Calculated properties

Compound, Case, Method, Remark, Result
adsorbate-free buckled-dimer Si(100)-p(2×2) surface, "one impact of a neutral 50 eV Ar atom, incident at 75° from the normal, on a line that passes 1.56 Å from Si at the top and 1.55 Å from Si 0.7 Å below the top, slab at 0 K, depths below the host's highest atom, negative above it", r2SCAN molecular dynamics, "one trajectory, not a mean", rise in potential energy 0.8 fs into the simulation 0.00 eV; rise in potential energy 5 fs into the simulation 0.00 eV; rise in potential energy 9.2 fs into the simulation -0.01 eV; rise in potential energy 13.4 fs into the simulation -0.03 eV; rise in potential energy 17.6 fs into the simulation -0.04 eV; rise in potential energy 21.7 fs into the simulation 0.03 eV
pristine W(110), "one impact of a neutral 25 eV Cl atom, at normal incidence, aiming point 0.1 Å from the highest W atom, line of incidence 0.10 Å from surface W and 1.48 Å from W at a depth of 2.1 Å, substrate at 0 K, depths relative to the highest substrate atom, positive into the substrate", r2SCAN molecular dynamics, "one trajectory, not a mean", rise in potential energy 34.3 fs into the simulation -1.24 eV; rise in potential energy 41.3 fs into the simulation 1.93 eV; rise in potential energy 83.8 fs into the simulation 7.70 eV; rise in potential energy 293.8 fs into the simulation 5.97 eV